First-principles data

According to PET-OMAD-S+D3(BJ) (machine-learned potential), ordered GaTe<sub>0.25</sub>Se<sub>0.5</sub>S<sub>0.25</sub> (space group P3m1) (P3m1 order with 12% unlike pairs) has an energy relative to the P3m1 ordering with 25% unlike pairs of 0.007 meV/atom. At the PBEsol level, C<sub>2</sub>SiTi (space group P6<sub>3</sub>mc) (remark: doubtful: it includes the strain energy of another functional's geometry) shows an energy relative to the P3m1 ordering with 25% unlike pairs of 54.65 meV/atom. At the PBE+D3(BJ) level, ordered InP<sub>0.5</sub>Sb<sub>0.5</sub> (space group P3m1) (P3m1 order with 38% unlike pairs) (remark: doubtful: it includes the strain energy of another functional's geometry) shows an energy relative to the P3m1 ordering with 25% unlike pairs of 1.995 meV/atom. At the r2SCAN level, TaSiC2 (space group P3m1) (P3m1 order with 38% unlike pairs) (remark: doubtful: it includes the strain energy of another functional's geometry) shows an energy relative to the P3m1 ordering with 25% unlike pairs of 55.64 meV/atom.